Computed values

NaLiH2S2 (C2), neutral Li-on-Na antisite, 24-atom cell, from the pure elements by GGA-PBEsol → E_f -0.10 eV